Relaxed structures from a DFT study of a Si vacancy near the interface of HfO2/SiO2 on Si(001)

They can include metastable forms and reference structures, such as a clean host or a free molecule. Learned potentials proposed many of the starting structures, and made any amorphous part.

A periodic cell (H8Hf66O260Si243, charge +1, net moment 1 μB), relaxed in HSE06:
577
Lattice="10.8885 10.8885 0 -10.8885 10.8885 0 1.0762 -0.3654 37.9438" pbc="T T T"
O -2.559 8.065 0.229
O -8.028 13.572 0.165
O 2.862 13.571 0.167
O -2.561 18.961 0.222
Si -1.422 9.224 0.275
Si -6.854 14.699 0.294
Si 4.037 14.696 0.296
Si -1.42 20.116 0.269
Si 1.597 1.689 0.417
Si 2.008 7.013 0.374
Si 4.111 9.349 0.437
Si -6.777 9.351 0.439
Si 1.598 12.577 0.422
Si 2.01 17.903 0.369
Si -3.684 6.93 0.505
Si -3.682 17.824 0.499
Si -1.71 3.529 0.625
Si -3.381 12.645 0.58
Si 7.508 12.642 0.577
Si -1.709 14.42 0.627
Si 0.247 18.992 1.548
Si 0.248 8.102 1.554
Si -8.063 10.901 1.627
Si 2.83 10.9 1.628
Si 3.023 5.417 1.72
Si -2.41 10.861 1.719
Si 8.48 10.86 1.718
Si -5.216 13.625 1.667
Si 5.673 13.62 1.667
Si 3.023 16.306 1.717
Si -2.581 5.336 1.811
Si -5.253 8.148 1.758
Si 5.638 8.149 1.755
Si -2.58 16.232 1.805
Si 0.102 2.714 1.86
Si 0.103 13.605 1.861
Si -1.099 6.744 3
Si -9.361 9.487 3.002
Si 1.533 9.487 3.004
Si -6.618 12.222 2.983
Si 4.275 12.218 2.986
Si -1.099 17.637 2.997
Si 1.559 4.111 3.069
Si -6.55 6.752 3.13
Si 4.342 6.753 3.128
Si -3.854 9.525 3.053
Si 7.037 9.525 3.054
Si 1.562 15.001 3.07
Si -1.105 1.243 3.195
Si -3.964 4.05 3.167
Si -1.104 12.134 3.194
Si -3.963 14.951 3.162
Si -2.544 2.646 4.447
Si 0.21 5.434 4.444
Si -7.982 8.14 4.388
Si -2.483 8.114 4.371
Si 2.914 8.14 4.39
Si -5.262 10.867 4.386
Si 5.631 10.863 4.392
Si -2.54 13.549 4.437
Si -7.964 13.58 4.38
Si 2.93 13.581 4.379
Si 0.211 16.329 4.441
Si -2.482 19.003 4.374
Si -5.248 5.414 4.535
Si -10.638 10.783 4.499
Si 0.257 10.787 4.495
Si -5.248 16.308 4.538
Si -1.167 4.039 5.774
Si 4.25 4.032 5.802
Si -3.834 6.782 5.798
Si 1.57 6.79 5.78
Si -1.15 9.446 5.792
Si -6.608 9.492 5.759
Si 4.29 9.488 5.768
Si -9.289 12.209 5.785
Si -3.908 12.202 5.777
Si 1.609 12.209 5.785
Si 6.986 12.18 5.799
Si -1.155 14.929 5.772
Si 4.255 14.916 5.804
Si -3.83 17.672 5.805
Si 1.563 17.681 5.785
Si -1.154 20.33 5.803
Si 0.193 2.667 7.126
Si 2.908 5.416 7.139
Si -5.232 8.135 7.129
Si 5.664 8.131 7.147
Si -2.526 10.833 7.106
Si 8.357 10.799 7.147
Si -5.255 13.565 7.135
Si 0.216 13.565 7.128
Si 5.643 13.562 7.139
Si 2.913 16.31 7.133
Si -2.504 5.4 7.167
Si 0.205 8.102 7.159
Si -7.946 10.853 7.156
Si 2.954 10.854 7.159
Si -2.498 16.283 7.164
Si 0.199 18.991 7.175
Si 1.533 4.064 8.471
Si 4.301 6.749 8.498
Si -6.597 6.761 8.49
Si -1.156 6.767 8.536
Si -3.865 9.491 8.484
Si 1.572 9.47 8.487
Si -6.582 12.216 8.514
Si -1.169 12.195 8.464
Si 4.326 12.207 8.52
Si 9.708 12.186 8.485
Si -3.888 14.911 8.492
Si 1.572 14.945 8.483
Si 6.993 14.92 8.501
Si -1.147 17.63 8.548
Si 1.565 20.365 8.501
Si 7.034 9.437 8.555
Si 2.908 2.717 9.805
Si 0.17 10.807 9.814
Si 11.041 10.795 9.84
Si -5.198 10.855 9.846
Si -2.534 13.542 9.842
Si 2.971 13.62 9.828
Si 0.192 5.391 9.876
Si 5.645 5.37 9.869
Si -7.937 8.137 9.859
Si -2.531 8.141 9.882
Si 2.954 8.126 9.852
Si 5.703 10.851 9.875
Si 8.341 13.542 9.855
Si 0.231 16.279 9.877
Si 5.641 16.288 9.864
Si 8.358 8.033 9.964
Si 1.598 12.183 11.035
Si 1.543 1.319 11.074
Si -1.218 4.04 11.193
Si 4.277 4.031 11.226
Si -3.911 6.777 11.217
Si 1.562 6.787 11.202
Si -6.535 9.497 11.193
Si 4.362 9.47 11.197
Si -1.154 14.889 11.169
Si 1.591 17.661 11.22
Si 6.997 6.606 11.346
Si -1.196 9.515 11.268
Si 9.7 9.453 11.29
Si -3.864 12.191 11.258
Si 7.023 12.195 11.293
Si 4.308 14.948 11.278
Si 0.155 2.603 12.422
Si -7.928 10.928 12.4
Si 2.985 10.918 12.405
Si 0.223 13.448 12.388
Si -5.315 13.487 12.546
Si -2.564 5.421 12.568
Si 2.906 5.418 12.561
Si -5.215 8.147 12.629
Si 0.199 8.135 12.572
Si 5.713 8.12 12.625
Si 2.956 16.362 12.619
Si 0.241 19.005 12.605
Si -2.565 10.842 12.712
Si 8.337 10.801 12.699
Si 5.678 13.578 12.66
Si -2.429 16.152 12.707
Si 1.495 3.987 13.715
Si 1.61 9.609 13.731
Si 1.506 14.874 13.685
Si -9.22 9.572 13.754
Si -1.177 6.781 13.919
Si 4.111 6.967 13.93
Si -6.625 12.156 13.942
Si 4.271 12.177 13.934
Si 9.778 12.175 13.931
Si -1.129 12.256 13.928
O -2.955 15.072 13.907
Si 7.001 14.978 14.029
Si -1.094 17.625 13.975
Si 4.24 17.785 14.048
Si -3.894 9.452 14.142
Si 7.009 9.43 14.151
Si -1.969 14.205 14.953
Si -0.131 15.793 15.048
Si 2.623 2.499 15.077
Si 0.023 5.153 15.063
Si 2.608 13.392 15.076
Si 0.565 0.17 15.161
Si -2.176 2.934 15.187
Si -7.618 8.746 15.233
Si 3.228 8.826 15.225
Si -5.794 10.363 15.239
Si 5.108 10.378 15.234
Si 0.519 11.091 15.174
Si -5.047 5.746 15.307
Si -2.66 7.821 15.45
Si 8.268 7.796 15.446
Si 5.548 6.2 15.539
O 1.565 1.378 15.613
O 1.559 12.263 15.618
O -1.063 4.053 15.66
O 7.046 6.673 15.702
O -3.832 6.737 15.755
H 0.824 5.777 16.138
O -2.8 13.682 16.267
H 0.562 16.171 16.283
O 3.05 3.342 16.405
O 3.02 14.225 16.405
O 8.173 13.048 16.519
O 0.289 10.252 16.564
H -5.504 10.803 16.634
H 5.385 10.771 16.644
O 0.308 21.127 16.556
O 2.477 8.675 16.692
O 5.097 16.293 16.713
O 2.479 19.526 16.698
O 5.01 5.542 16.86
O -1.983 8.094 16.926
O -2.039 18.938 16.96
Si 1.26 9.378 17.547
Si 1.279 20.255 17.539
Si 2.55 3.381 17.948
Si -3.029 13.766 17.881
O 6.482 14.452 17.854
O -0.868 5.92 17.967
Si 7.851 13.607 18.005
Si 2.6 14.272 17.969
O -4.467 14.525 17.971
O -0.841 16.837 18.019
O 1.039 3.985 18.058
O 1.096 14.893 18.147
Si 5.322 15.541 18.115
Si 5.247 4.693 18.24
Si -1.114 7.507 18.176
O 0.326 8.243 18.206
Si -1.123 18.415 18.217
O 0.303 19.165 18.22
O -1.631 14.418 18.417
O -1.679 3.482 18.485
O -8.242 12.783 18.533
Si -0.41 4.507 18.64
O 2.679 12.779 18.55
O 3.847 15.084 18.632
O 3.764 4.214 18.668
O -8.931 10.266 18.694
O 1.94 10.273 18.702
O -3.342 12.421 18.724
Si -0.361 15.427 18.68
O 7.42 12.418 18.981
O -4.934 5.581 19.276
O 5.868 5.65 19.368
Si -8.84 11.661 19.516
Si 2.062 11.666 19.529
O -1.888 7.763 19.6
O -1.905 18.671 19.636
O 0.549 1.287 19.878
O -4.222 10.164 19.877
O 0.57 12.198 19.892
O 6.649 10.099 19.984
Si -3.368 11.544 20.108
O -0.185 4.763 20.202
O -0.192 15.665 20.245
Si 7.517 11.457 20.263
O -1.785 11.249 20.381
O 9.115 11.178 20.431
Si -4.506 5.229 20.801
O -7.966 11.519 20.853
O 2.931 11.5 20.869
Si -4.519 16.129 20.865
Si -0.513 1.063 21.05
Si -0.519 11.976 21.038
O -3.067 4.574 21.084
O -3.079 15.46 21.072
Si -1.689 8.024 21.194
Hf -4.872 8.869 21.214
Si -1.708 18.919 21.236
Hf 5.985 8.847 21.337
O 5.281 15.093 21.436
O -4.51 6.712 21.477
O 6.381 6.713 21.549
O -3.874 12.218 21.487
O -5.621 15.09 21.47
O -0.521 8.982 21.558
O -0.523 19.858 21.593
O 3.244 5.808 21.677
O 7.07 12.114 21.655
O 3.263 16.697 21.651
Hf -1.181 4.502 21.828
O -0.866 2.449 21.887
O -6.699 8.279 21.87
O 4.138 8.272 21.865
O -0.854 13.358 21.882
Hf -1.199 15.395 21.859
O -3.038 8.62 21.985
O -1.577 6.622 22.055
O 7.852 8.62 22.064
O -1.597 17.508 22.08
O 1.587 18.654 22.115
O 2.827 3.203 22.174
Si 3.868 4.417 22.213
O 1.546 7.745 22.151
O 2.859 14.079 22.169
Si 3.888 15.306 22.192
O 0.141 0.311 22.328
O 0.092 11.2 22.324
Si 3.007 7.238 22.376
Si 3.042 18.13 22.35
O -5.431 10.303 22.509
O 5.376 10.319 22.595
Hf -7.776 11.978 22.771
Hf 3.146 11.964 22.782
O 0.381 4.853 23.144
Hf 0.68 9.279 23.114
Hf 0.711 20.158 23.11
O 0.383 15.74 23.153
Hf -3.321 6.685 23.307
O -8.284 10.005 23.254
O 2.572 10.004 23.283
Hf 7.578 6.703 23.368
Hf -4.307 11.821 23.42
Hf 6.573 11.777 23.548
O -6.009 12.869 23.526
O 4.891 12.876 23.59
O 1.564 1.866 23.713
O 1.573 12.744 23.694
O -4.42 5.061 23.815
O 3.833 15.543 23.842
O -4.422 15.953 23.826
O 3.827 4.646 23.862
O -2.04 4.91 23.931
Hf -0.459 12.471 23.945
O -2.493 12.927 23.941
Hf -0.464 1.579 23.951
O 3.342 7.264 24.046
O 8.398 12.92 24.004
O -2.038 15.807 23.954
O 3.364 18.147 24.021
O -4.997 7.655 24.055
O 5.869 7.668 24.06
Hf -6.418 9.244 24.082
Hf 1.825 3.874 24.184
Hf 4.422 9.249 24.151
Hf 1.843 14.757 24.168
O 0.587 18.751 24.636
Hf -0.475 6.081 24.72
O 0.563 7.876 24.653
O 10.638 10.648 24.728
O -0.249 10.653 24.727
Hf -0.458 16.962 24.743
O -2.168 7.481 24.769
O -4.662 10.236 24.824
O -2.144 18.384 24.807
O 6.218 10.195 24.903
Hf 5.034 5.964 24.998
O -7.187 11.277 25.036
Hf -3.403 14.54 25.013
Hf 7.494 14.545 25.015
Hf 5.043 16.853 24.984
O 3.711 11.252 25.067
O 0.114 13.992 25.25
O 0.105 3.102 25.259
O 1.362 5.529 25.454
O -4.319 12.623 25.467
O 6.575 12.606 25.54
O 1.385 16.413 25.452
Hf -6.354 13.113 25.681
Hf 4.538 13.119 25.72
O 2.709 3.042 25.885
O 2.709 13.927 25.879
O -5.312 14.94 25.928
O 5.58 14.938 25.919
Hf 2.143 7.356 26.012
O -7.173 8.828 25.983
O 3.703 8.812 26.043
Hf 2.17 18.249 25.994
O -4.189 6.302 26.328
O 6.701 6.302 26.325
O 3.743 6.068 26.507
O -2.281 9.798 26.496
O 8.61 9.805 26.532
O 3.759 16.961 26.501
O -1.113 6.035 26.596
O -1.094 16.915 26.616
Hf -4.062 10.687 26.7
O 1.459 0.807 26.847
Hf -2.592 7.617 26.772
Hf 8.302 7.618 26.804
Hf -0.365 10.459 26.783
Hf 10.532 10.464 26.784
Hf 6.826 10.674 26.767
O -2.908 3.79 26.91
O 1.277 9.156 26.874
Hf -7.865 10.507 26.89
Hf 3.014 10.508 26.926
O 1.454 11.697 26.854
O -2.909 14.671 26.904
O 1.284 20.04 26.858
O -0.959 1.49 27.044
O -0.964 12.377 27.025
Hf 0.934 2.742 27.16
Hf 0.931 13.633 27.154
O -6.191 11.819 27.316
O 4.689 11.818 27.351
O -4.396 8.879 27.535
O 6.513 8.848 27.568
Hf -4.379 4.955 27.899
Hf -4.381 15.834 27.898
O -0.92 7.967 28.015
O -0.916 18.849 28.032
O 1.933 6.933 28.065
O -3.637 12.06 28.142
O 1.95 17.827 28.054
O -0.506 3.948 28.198
O 7.26 12.06 28.188
O -0.509 14.825 28.201
O 2.239 3.817 28.314
O 2.24 14.704 28.31
Hf -2.022 13.408 28.372
Hf 8.871 13.42 28.381
Hf 3.373 5.499 28.491
O -2.867 6.209 28.546
O -5.982 14.599 28.468
O 4.91 14.595 28.457
Hf 3.376 16.391 28.485
O -2.865 17.086 28.55
Hf -0.936 5.891 28.74
O -5.674 6.435 28.837
O 5.214 6.426 28.841
Hf -0.932 16.768 28.753
O -8.104 9.746 28.851
O 2.763 9.751 28.882
O -0.271 10.36 28.861
O 10.633 10.354 28.861
Hf 0.823 8.541 28.976
Hf 0.839 19.423 28.968
Hf -5.296 12.788 29.191
Hf 5.595 12.802 29.204
O 0.92 1.899 29.352
Hf -5.123 8.38 29.374
Hf 5.767 8.359 29.396
O 0.919 12.785 29.356
O -3.593 14.374 29.403
O 7.296 14.384 29.413
O -5.487 10.527 29.646
O 5.403 10.508 29.644
O -7.165 12.424 29.88
O 3.73 12.424 29.898
O 0.169 6.961 30.107
O 0.189 17.845 30.106
Hf 2.356 3 30.196
Hf 2.355 13.887 30.195
O -1.631 12.774 30.258
O 9.268 12.78 30.263
O 2.891 5.133 30.372
O -3.52 8.248 30.367
O 7.376 8.229 30.378
O 2.898 16.017 30.367
Hf -7.287 10.396 30.514
Hf 3.613 10.394 30.529
Hf 0.001 11.397 30.579
Hf 10.894 11.398 30.575
O -1.346 4.66 30.767
O -1.344 15.549 30.769
O -6.47 8.517 30.887
O 4.417 8.509 30.903
O 0.888 9.379 30.883
O 0.918 20.267 30.873
O -5.032 13.392 31.239
O 5.858 13.395 31.248
Hf -2.962 14.144 31.395
Hf 7.931 14.146 31.402
O 1.944 0.868 31.596
O 1.94 11.752 31.602
O 1.07 3.705 31.665
O 1.071 14.597 31.662
Si -3.178 8.43 31.933
Si 7.721 8.422 31.942
Si -0.301 4.508 31.977
Si -0.299 15.399 31.981
O 3.52 3.41 32.051
O -3.812 4.933 32.099
Hf 0.267 7.88 32.14
O 3.518 14.297 32.054
O -3.816 15.82 32.093
Hf 0.283 18.772 32.135
O -1.72 7.865 32.187
O -1.705 18.753 32.187
O 2.401 7.232 32.261
O -3.422 9.973 32.32
O 7.473 9.966 32.32
O -1.007 11.005 32.273
O 9.887 10.995 32.267
O 2.409 18.121 32.251
Hf 2.521 5.205 32.456
Si -6.058 13.499 32.507
Si 4.828 13.498 32.512
Hf 2.527 16.096 32.453
O 0.357 5.829 32.614
O -3.065 12.616 32.637
O 7.828 12.609 32.634
O 0.362 16.721 32.614
O -7.681 9.856 32.693
O 3.206 9.854 32.7
O -4.376 7.606 32.754
O 6.524 7.602 32.765
Si 8.421 11.148 32.922
Si -2.474 11.153 32.925
O -6.645 12.022 32.87
O 4.241 12.019 32.87
O 4.737 16.86 32.944
O 4.739 5.973 32.95
Hf -6.824 7.975 32.954
Hf 4.057 7.97 32.966
Si -8.151 11.376 32.987
Si 2.733 11.375 32.991
O -1.096 3.598 33.094
Si -4.504 5.958 33.099
Si 6.387 5.954 33.101
O -1.091 14.489 33.098
O 0.286 8.711 33.943
O -5.464 14.195 33.856
O 5.425 14.192 33.86
O 0.297 19.601 33.938
O 1.916 0.788 34.306
O 1.915 11.674 34.313
O 2.447 5.214 34.416
O 2.451 16.104 34.412
O -3.705 5.855 34.518
O -2.616 10.962 34.546
O 8.28 10.958 34.544
O -3.696 16.731 34.515
Si -0.894 3.434 34.751
O 3.42 7.628 34.824
Si -0.89 14.323 34.755
O 3.428 18.519 34.812
O 0.627 2.881 35.109
O 0.631 13.768 35.114
O 3.489 2.514 35.348
O -1.262 4.901 35.307
O -1.63 7.45 35.267
O -2.08 13.387 35.276
O 8.806 13.386 35.274
O -1.254 15.789 35.313
O -1.622 18.337 35.26
Si 2.45 6.46 35.439
Si -0.136 8.124 35.373
O 3.491 13.398 35.352
Si -5.776 13.665 35.38
Si 5.115 13.66 35.383
Si 2.458 17.352 35.433
Si -0.13 19.014 35.368
Si 1.958 1.94 35.455
Si -2.41 6.051 35.489
O 6.212 12.446 35.515
O -4.678 12.453 35.517
Si 1.959 12.826 35.46
Si -2.403 16.939 35.486
Si -3.067 12.127 35.565
Si 7.824 12.123 35.562
O 0.944 6.979 35.731
O 0.953 17.873 35.729
O -0.089 9.19 36.63
O 5.437 14.648 36.642
O -5.456 14.654 36.64
O -0.086 20.081 36.624
O 1.873 1.229 36.91
O 2.87 5.883 36.902
O 1.874 12.116 36.915
O 2.879 16.775 36.896
O -3.033 5.976 36.987
O -3.032 16.87 36.982
O -2.74 11.662 37.067
O 8.151 11.658 37.065
H -0.155 3.593 37.241
H -5.049 9.561 37.177
H 5.837 9.557 37.172
H -0.154 14.481 37.242
O -6.786 7.858 37.912
O 4.102 7.855 37.913
